## antifluorite dimagnesium carbide, substitutional yttrium impurity at the magnesium site, 1 out of 32
r2SCAN results
remark: doubtful: the moment doesn't fit the electron count, so bands are partly filled on this k-mesh
net spin magnetisation per cell: 0.778 μB
maximum atom-resolved spin moment: 0.024 μB

## CuSbTe (Pnma), Fe substituting for Cu, 1 in 8
BEEF-vdW results
energy of substitution: 0.81 eV

## SrPd2Ga (P63/mmc), (10-10) surface, 11.3 Å film
SOGGA results
E$_{vac}$ − E$_F$: 3.35 eV

## Rb$_2$WClI$_3$Br$_2$ (Cm)
optB88-vdW results
remark: doubtful: it includes the strain energy of another functional's geometry
mixing energy relative to Rb$_2$WClBr$_5$ and Rb$_2$WClI$_5$ in the I4mm structure: 2.719 meV atom⁻¹

## ilmenite CdSnO3 (R-3), Lu substituting for Cd, 1 in 8
r2SCAN+rVV10 results
theoretical largest E$_g$ near the Fermi energy: 1.839 eV
theoretical HOMO-LUMO energy gap ΔE$_{HL}$: 0.000 eV
measured: undoped CdSnO3 (ilmenite, R-3): band gap = 3.07 eV

## BaCaZnS$_3$ (Cmcm), neutral vacancy on the calcium sublattice, 36-atom supercell
HSE06 results
remark: doubtful
net spin magnetisation per cell: 2 μB

## PdAgF4 (P21/c), (001) surface, 5.6 Å film
HISS+SOC results
E$_{vac}$ − E$_F$: 8.23 eV

## W$_2$RuNi (P4/mmm), substitutional copper impurity at the ruthenium site, 1 out of 8
vdW-DF-C09 results
electronic DOS in a window of about ±0.4 eV centered on the Fermi energy: 0.629 states/eV per atom

## V3PO7, (11-20) film, about 8 Å thick (on the ordered crystal's own axes)
PBEsol results
magnetic moment per atom: 0.55 μB/atom

## Nb$_5$Mo$_3$ (P4/mmm), (110) slab, 9.1 Å thick layer
r2SCAN results
theoretical E$_{gap}$: 0.00 eV

## ScGaN$_2$ (C2/m)
r2SCAN+rVV10 results
atomic volume: 10.4 Å^3/atom

## Pd$_4$In$_3$Al (P4/mmm), (110) slab, 4.4 Å thick layer
r2SCAN results
theoretical E$_{gap}$: 0.00 eV

## Nb$_3$Mo$_3$Al$_2$C$_4$ (P3m1)
HSE06 results
electronic DOS in a window of about ±0.4 eV centered on the Fermi energy: 0.437 states/eV per atom

## AuAg (P-3m1), neutral interstitial argon atom, 36-atom supercell, Au-rich conditions
r2SCAN results
formation enthalpy: 7.10 eV

## CuGa$_4$AlO$_8$ (F-43m), neutral vacancy on the oxygen sublattice (next to 1 Cu and 3 Ga), 28-atom supercell
r2SCAN+rVV10 results
electronic DOS in a window of about ±0.4 eV centered on the Fermi energy: 0.028 states/eV per atom

## HfTiBi (Pnma)
PBEsol results
remark: without LO-TO splitting
ω$_{max}$(Γ): 285 cm^-1

## Co$_7$Pd$_4$Ni$_3$ (P3m1), substitutional zinc impurity at the cobalt site (site 1 of 7), 3.57% Zn-doped
r2SCAN results
unit-cell edge length a: 2.596 angstrom
lattice constant c: 29.11 angstrom
⟨d⟩ from the doped site to its 12 NNs: 2.546 angstrom
lattice volume change on a per-atom basis: 0.501 %

## SrYF$_5$ (C2/c), substitutional bromine impurity at the fluorine site (2-fold site), 1 out of 20
DD-r2SCANH results
theoretical largest E$_g$ near the Fermi energy: 9.973 eV
theoretical HOMO-LUMO energy gap ΔE$_{HL}$: 9.973 eV

## NaCrF$_6$ (Fm-3m), substitutional strontium impurity at the sodium site, 1 out of 4
LDA results
spin polarisation near the Fermi level: 99.50 %
net spin magnetisation per cell: 5 μB
maximum atom-resolved spin moment: 1.040 μB

## SrZn$_2$AlSi (I4mm), (100) slab, 6.4 Å thick layer
r2SCAN results
mean nearest-neighbour (NN) spacing: 2.657 angstrom
distance between the top and bottom atomic planes of the slab: 4.624 angstrom
shortest nearest-neighbor distance: 2.432 angstrom

## orthorhombic copper zinc silicon sulfide
PET-OMat-S+D3(BJ) (machine-learned potential) results
ΔH$_f$: -0.62 eV per atom

## CdHg2S3 (Imm2), (100) surface, 8.3 Å film
HSE06 results
mean nearest-neighbour (NN) spacing: 2.481 angstrom
distance between the top and bottom atomic planes of the slab: 6.631 angstrom
shortest nearest-neighbor distance: 2.469 angstrom

## BaBi$_2$O$_4$ (R-3m), 2D slab, 1-layer
PBEsol+D3(BJ) results
ionization potential: 4.63 eV

## YOs$_2$Si$_2$ (I4/mmm), (100) slab, 6.2 Å thick layer
vdW-DF3-opt1 results
remark: doubtful: it includes the strain energy of another functional's geometry
surface energy γ: 2.63 J m⁻²